crystal & space group & system & method & result \\
\hline
monoclinic SrLi$_2$GeS$_2$Se$_2$ & C2 & +2% biaxial (001) strain at constant perpendicular cell length & DFT-HSE06 & computed smallest direct gap 2.635 eV \\
PbFeO3 & Pm-3m & - & HSE12 & computed band gap 0.00 eV \\